[r2SCAN meta-GGA] Ti5TaC5 in C2/m: elastic constant (C11) = 479 GPa, elastic constant (C12) = 107 GPa, elastic constant (C13) = 124 GPa, elastic constant (C22) = 518 GPa, elastic constant (C23) = 106 GPa, elastic constant (C33) = 485 GPa
[r2SCAN+rVV10] KNbS4 in No. 15: elastic constant (C46) = 0.1 GPa
[r2SCAN meta-GGA] Al3Ba5Ga2Ge in No. 187: elastic constant (C11) = 63.7 GPa, elastic constant (C12) = 19.6 GPa, elastic constant (C13) = 19.4 GPa, elastic constant (C33) = 67.9 GPa, elastic constant (C44) = 21.2 GPa
[r2SCAN meta-GGA] Cu2F8Mg in No. 14: elastic constant (C11) = 89.7 GPa, elastic constant (C12) = 19.4 GPa, elastic constant (C13) = 37.9 GPa, elastic constant (C22) = 48.7 GPa, elastic constant (C23) = 23.4 GPa, elastic constant (C33) = 107 GPa
[r2SCAN meta-GGA] SrPtAu2In in Imm2: elastic constant (C44) = 17.2 GPa, elastic constant (C55) = 22.7 GPa, elastic constant (C66) = 21.5 GPa
[r2SCAN meta-GGA] Hf3CN2 in P-3m1: elastic constant (C11) = 511 GPa, elastic constant (C12) = 136 GPa, elastic constant (C13) = 155 GPa, elastic constant (C33) = 482 GPa, elastic constant (C44) = 201 GPa, elastic constant (C14) = 24.7 GPa
[r2SCAN meta-GGA] Ba2AuZn7 in P-4m2: elastic constant (C11) = 78.2 GPa, elastic constant (C12) = 23.1 GPa, elastic constant (C13) = 44.5 GPa, elastic constant (C33) = 45.6 GPa, elastic constant (C44) = 17.1 GPa, elastic constant (C66) = 2.8 GPa
[r2SCAN meta-GGA] BiNbO4 in No. 15: elastic constant (C46) = -0.1 GPa